We ran DFT (PBEsol) on the neutral iron vacancy in Ba₃Fe₂O₉Ru (space group P-3m1) (supercell size: 30 atoms, reference: pure elements) (remark: doubtful) and found that its defect formation enthalpy ΔHf is 2.6 eV. We ran SevenNet-l3i5+D3(BJ) (machine-learned potential) on neutral helium at an interstitial site in KNa₂P (space group Pmmn) (supercell size: 32 atoms, reference: pure elements) and found that its defect formation enthalpy ΔHf is -0.2 eV. When a neutral Zn vacancy in Mg2Cd2ZnTe5 (space group I-4m2) (50-atom cell, from the pure elements) is calculated with r2SCAN+D3(BJ)-ATM (remark: doubtful: it includes the strain energy of another functional's geometry), the defect formation enthalpy ΔHf is 3.2 eV. When the neutral sodium vacancy (site 3 of 3) in Na₂O₃S (space group P-3) (supercell size: 36 atoms, reference: pure elements) is calculated with optB86b-vdW (remark: doubtful: it includes the strain energy of another functional's geometry), the defect formation enthalpy ΔHf is 3.9 eV. We ran rMS-RPBEl on the neutral barium vacancy in BaInPt₄ (space group F-43m) (supercell size: 24 atoms, reference: pure elements) (remark: doubtful: it includes the strain energy of another functional's geometry) and found that its defect formation enthalpy ΔHf is 2.0 eV. When a neutral Te interstitial in CdHg2ZnTe4 (space group P1) (32-atom cell, from the pure elements) is calculated with r2SCAN meta-GGA, the defect formation enthalpy ΔHf is 1.5 eV. We ran DFT (PBEsol) on a neutral Sn vacancy (site 1 of 3) in Sn5HgSe6 (space group C2/m) (36-atom cell, from the pure elements) and found that its defect formation enthalpy ΔHf is 0.7 eV. We ran DFT (PBEsol) on neutral hydrogen at an interstitial site in O₆Ti₂V (space group P4₂/mnm) (supercell size: 36 atoms, reference: pure elements) and found that its defect formation enthalpy ΔHf is 1.1 eV. When a neutral Al-on-Zn antisite in LaZnAl (space group Pnma) (24-atom cell, from the pure elements) is calculated with MACE-MPA-0 (machine-learned potential), the defect formation enthalpy ΔHf is -0.1 eV. We ran HSE06 hybrid DFT on a neutral Y vacancy (next to 2 Al and 2 Se) in Y4AlSe2 (space group P21/m) (28-atom cell, from the pure elements) (remark: doubtful: it includes the strain energy of another functional's geometry) and found that its defect formation enthalpy ΔHf is 2.6 eV. When the neutral tantalum vacancy (site 3 of 3) in C₃SiTa₃Ti (space group Cm) (supercell size: 24 atoms, reference: pure elements) is calculated with DFT (PBEsol), the defect formation enthalpy ΔHf is 4.4 eV. We ran DFT (PBEsol) on neutral antisite bismuth on the antimony sublattice in BiIn₂Sb (space group P-4m2) (supercell size: 32 atoms, reference: pure elements) and found that its defect formation enthalpy ΔHf is 0.3 eV. When the neutral iodine vacancy in Ag₂FH₂IO (space group P2₁) (supercell size: 28 atoms, reference: pure elements) is calculated with DFT (PBEsol), the defect formation enthalpy ΔHf is 2.9 eV. When neutral antisite magnesium on the cadmium sublattice (site 1 of 3) in Cd₅MgTe₆ (space group P2) (supercell size: 24 atoms, reference: pure elements) is calculated with MACE-MPA-0 (machine-learned potential), the defect formation enthalpy ΔHf is -0.8 eV. We ran r2SCAN meta-GGA on a neutral Cu-on-Al antisite (next to 3 Ag and 9 Al) in Ag3Cu2Al3 (space group P3m1) (32-atom cell, from the pure elements) and found that its defect formation enthalpy ΔHf is -0.2 eV. We ran DFT (PBEsol) on a neutral Se vacancy in AgBiOSe (space group P4/nmm) (32-atom cell, from the pure elements) and found that its defect formation enthalpy ΔHf is 1.7 eV.